{"formula": "interstitial-type O defect near the interface of an orthorhombic Hf0.5Zr0.5O2(100) layer on non-crystalline Al2O3", "case": "4.7 Å into the orthorhombic Hf0.5Zr0.5O2 from interface 2, bonded to 1 Hf + 2 Zr at charge 0, bonded to 2 Hf + 2 Zr at charge -2", "xc": "HISS", "remark": "one site in one model; shallow levels aren't counted; the defect moves or rebonds away from this site; its depth differs with its charge", "equilibrium defect charge state for EF at the orthorhombic Hf0.5Zr0.5O2 VBM [e]": 0.00, "lowest-formation-energy charge state at the CBM of orthorhombic Hf0.5Zr0.5O2 [e]": -2}
{"formula": "a-In-Zn-O (cation ratio In:Zn = 1:5)", "case": "O atom (bonded to 2 In and 2 Zn; 3.12 Å from the defect) at an O vacancy (charge 0; the missing O was bonded to 1 In and 3 Zn; nearest metals In at 2.1 Å, Zn at 2.2 Å, Zn at 2.5 Å, Zn at 2.7 Å and Zn at 3.1 Å)", "xc": "r2SCAN meta-GGA", "remark": "not checked against measurements; a learned potential made the glass; it may ionize in a larger cell; with the core hole its sign may differ", "initial-state O 1s core-level binding energy shift relative to the O average in the defect-free film [eV]": 0.21, "initial-state O 1s core-level binding energy shift relative to the same atom in the defect-free structure [eV]": -0.01}